{"formula": "V6RhGa", "sg": "No. 200", "xc": "r²SCAN", "bulk modulus [GPa]": 209}
{"formula": "Ba2CaOsO6", "sg": "Fm-3m", "xc": "r²SCAN", "bulk modulus [GPa]": 125}